Calculated properties

Within r²SCAN, FePt3Ga (C2/c) is found to have a V/N of 15 Å³ per atom.
Within rev-vdW-DF2, PtNi2Te3Se2S (P1) is found to have a ΔEf of -0.3 eV atom⁻¹.
Within optB86b-vdW+U, the neutral v_Ca defect (site 5 of 5) in Ca5MnP4 (Cm) (30-atom supercell) (remark: not the ground state) is found to have a M_tot per cell of 13 Bohr magnetons and a highest spin moment of any atom of 4.418 Bohr magnetons.
The Si_Ge defect (site 1 of 2) in Sc3UCo6Ge2 (P3m1) (16.7% Si doping) was studied in r2SCAN+SOC, where its electronic DOS in a window of about ±0.4 eV centered on the Fermi energy equals 0.980 states/eV per atom.